First-principles data

Compound & System & Theory & Remark & Result \\
\hline
adatom-reconstructed clean Si(111)-2×2 & neutral Sb atom on Si's site, periodic surface cell, 1.54 nm² & rev-vdW-DF2//r²SCAN+rVV10 & r2SCAN+rVV10 missed its lab check & segregation energy from the sixth atomic layer to an adatom's place (negative if favourable) -1.60 eV; segregation energy from the sixth atomic layer to the top atomic layer (a site that bears an adatom) (negative if favourable) -1.04 eV; segregation energy from the sixth atomic layer to the top atomic layer (a threefold site) (negative if favourable) -1.54 eV; segregation energy from the 6th to the 2nd atomic layer, negative if favorable -0.66 eV; energy change on moving the atom from the sixth layer to the third layer -0.36 eV \\
low-density amorphous structure of InGaZnO$_{4}$ at 5.24 grams per cubic centimetre & O atom (bonded to 3 In; 3.42 Å from the defect) at an O vacancy (charge +2; the missing O was bonded to 1 In, 1 Ga and 1 Zn; nearest metals In at 2.5 Å, Zn at 2.7 Å, Ga at 2.8 Å, Zn at 3.0 Å and In at 3.1 Å) & HSE06 on r²SCAN geometries & such values missed their lab check; a learned potential made the glass & ¹⁷O quadrupole coupling C_Q (eQV_zz/h) -4.84 MHz \\
F-43m SiGe host with boron incorporated at 3.7% of the germanium lattice positions (8.7×10²⁰ cm⁻³) & ordered alloy, periodically repeated neutral dopants, lattice constants fixed at the undoped r2SCAN values, no SOC & HSE06 on r²SCAN geometries & this method missed its lab check & optical hole mass with E$_{F}$ shifted rigidly in the undoped host bands to give the same hole count 0.329 m₀; bare plasma energy for the same number of holes in the rigid bands of the undoped host 1.91 eV \\
gaseous TaCl2Br2 & name: dibromodichlorotantalum & CCSD(T)//ωB97X-D3(BJ) & not checked against measurements & vertical IE 7.30 eV; AIE 7.00 eV; vertical EA 1.66 eV; EA (adiabatic) 1.98 eV; E(neutral) − E(anion) at the anion's equilibrium geometry 2.29 eV \\